Computed values

Cd5S4Te (I-4m2), (100) surface, 8.5 Å film by r2SCAN+rVV10 → γ_surf 0.5 J/m^2
BiNa2Rb (Pmmn, No. 59) by GGA-PBEsol → compression modulus 11 GPa
CdTe2Zn (R3m, No. 160), point defect Ga_Zn, under -3% of biaxial strain in the (0001) plane ({111} on the underlying cubic axes), 1 in 7 by GGA-PBEsol → a-axis length 4.289 angstrom, lattice parameter c 22.65 angstrom, avg. dopant–NN distance (4 neighbors) 2.706 angstrom, volume change per atom 1.108 %
MoTe4Ti (P-3m1, No. 164), point defect Bi_Te (site 1 of 4), 1 in 24 by r2SCAN+rVV10 → a-axis length 3.619 angstrom, lattice parameter c 28.38 angstrom, avg. dopant–NN distance (3 neighbors) 3.005 angstrom, volume change per atom -0.256 %
Hf2NTaTi (P4/mmm, No. 123), neutral point defect V_Ta, 40-atom cell by r2SCAN+SOC → density of states within about 0.4 eV of the Fermi energy 0.680 states/eV per atom
CoFe4Mn2 (R3m, No. 160) by MEAM (force field) → compression modulus 169 GPa
Ca5Ir3S12 (P-62m, No. 189) by GGA-PBEsol → theoretical density 4.950 g/cm3, ⟨d_NN⟩ 2.467 angstrom, a-axis length 11.02 angstrom, lattice parameter c 3.709 angstrom, nearest-neighbor distance averaged over S atoms 2.379 angstrom
fcc Au, point defect Nb_Au, 1 in 27 by v2-sregTM → density of states within about 0.4 eV of the Fermi energy 0.481 states/eV per atom
Co6GeV (P4/mmm, No. 123), point defect In_Ge, 1 in 4 by r2SCAN+rVV10 (remark: doubtful) → density of states within about 0.4 eV of the Fermi energy 0.819 states/eV per atom, spin polarisation in the vicinity of the Fermi level -52.79 %, cell spin magnetic moment 32.51 Bohr magnetons, max. atomic spin moment m_s 1.749 Bohr magnetons
Ag4AlAu5 (P4/mmm, No. 123), (110) face, 4.2 Å film by r²SCAN → γ_surf 1.0 J/m^2
Hf2Si (I4/mcm, No. 140), point defect Mg_Si, 1 in 8 by DFT-LDA (remark: doubtful: it includes the strain energy of another functional's geometry) → ΔE_sub 3.8 eV
I6In2KY (R3, No. 146) by HSE → theoretical largest gap near E_F 3.353 eV, theoretical HOMO-LUMO gap 3.353 eV
Ni7W6 (R-3m, No. 166), (10-11) face, 4.0 Å film by r2SCAN+rVV10 → γ_surf 3.6 J/m^2
Br2CY2 (R-3m, No. 166) by HSE12 → theoretical largest gap near E_F 1.853 eV, theoretical HOMO-LUMO gap 1.853 eV
F2O6P2Ti (P-3, No. 147), 2D form, 1 layer by rVV10 → ionization energy 8.6 eV
CdHg2Zn2Te5 (R3m) by SevenNet-0 (machine-learned potential) → G_VRH 10.54 GPa, E_Hill 28.80 GPa, elastic stiffness constant C11 50.75 GPa, elastic stiffness constant C12 28.22 GPa, elastic stiffness constant C13 26.46 GPa, elastic stiffness constant C33 59.18 GPa
GaMg3 (Pm-3m, No. 221), (111) face, 12.5 Å film by r2SCAN+SOC → γ_surf 0.6 J/m^2
SrPtAl2Si (I4mm), (100) surface, 12.6 Å film by SCAN+rVV10 → density of states within about 0.2 eV of the Fermi energy 0.357 states/eV per atom
Ga3P2As (C222), neutral Ga-on-P antisite (site 3 of 3), 24-atom cell, from the pure elements by SCAN+rVV10 (remark: doubtful: it includes the strain energy of another functional's geometry) → defect formation enthalpy ΔH_f 2.1 eV
O4Rb2U (I4/mmm, No. 139), (100) face, 4.3 Å film by TASK → CBM depth below vacuum 1.2 eV
Cs3MnO3 (P1, No. 1), point defect Sr_Cs (5-fold site), 1 in 12 by GW (G0W0@r2SCAN) (remark: doubtful) → theoretical largest gap near E_F 1.123 eV
GePt2Si2 (P21/m, No. 11), (100) face, 11.9 Å film by r²SCAN → density of states within about 0.2 eV of the Fermi energy 0.399 states/eV per atom
CdHgZn2Se4 (P-42m), neutral Cd interstitial, 32-atom cell, from the pure elements by PET-OMAD-S (machine-learned potential) → defect formation enthalpy ΔH_f 1.5 eV
AuCoF6 (P-1, No. 2), 2D form, 2 layers by r2SCAN+rVV10 → CBM depth below vacuum 7.3 eV
LuHOSe (P21/m) by optPBE-vdW (remark: doubtful: it includes the strain energy of another functional's geometry) → E_form -2.0 eV per atom
I3Ni (R-3, No. 148) by r2SCAN+rVV10 (remark: doubtful: the cells may differ in a second way, such as a distortion that only some of them made, so their differences needn't come from the stated change) → density of states within about 0.2 eV of the Fermi energy 0.858 states/eV per atom
RhPtNiAl3 (P4mm), Fe substituting for Al (14-fold site), 16.7% Fe by r²SCAN → density of states within about 0.4 eV of the Fermi energy 0.429 states/eV per atom, spin polarisation in the vicinity of the Fermi level -14.19 %, cell spin magnetic moment 3.932 Bohr magnetons, max. atomic spin moment m_s 3.213 Bohr magnetons
ilmenite-type CaO3Sn, point defect Si_Sn, 1 in 8 by mBEEF (remark: doubtful: it includes the strain energy of another functional's geometry) → ΔE_sub -2.0 eV
Cu5Pd2Rh (I4/mmm, No. 139), neutral point defect Rh_Pd, 32-atom cell, from the pure elements by GGA-PBEsol → defect formation enthalpy ΔH_f 0.6 eV
HgS5Se2Zn6 (R3m, No. 160), neutral point defect Se_S (site 2 of 5), 42-atom cell, from the pure elements by r²SCAN → defect formation enthalpy ΔH_f 0.3 eV
Mg5LaY2 (I4/mmm), (100) surface, 10.6 Å film by HISS → WF 3.5 eV
AuRu4Sc5 (P4/mmm, No. 123), (110) face, 9.1 Å film by r²SCAN → density of states within about 0.2 eV of the Fermi energy 0.781 states/eV per atom